First-principles data

lithium iron dioxide [I4̄2d]
functional: DFT-HSE06
largest atomic moment: 3.73 μB
magnetisation: 0.00 T
lead of parallel spins over the best other order: -277 meV per magnetic atom
expt.: LiFeO2 (tetragonal, I41/amd): ordered moment = 4.5 μB (for Fe, 77 K)

GdIr [Pm3̄m]
functional: DFT-r2SCAN
formation energy: -0.77 eV/atom

YMn₄Al₈ [I4/mmm]
functional: DFT-r2SCAN
net magnetic moment: 0.00 μB/atom

manganese(II) metavanadate [C2]
functional: r2SCAN+U
formation energy: -2.28 eV/atom
expt.: MnV2O6 (C2/m): formation enthalpy = -477.9 kcal/mol (powder, 298.15 K, from the elements, solution calorimetry)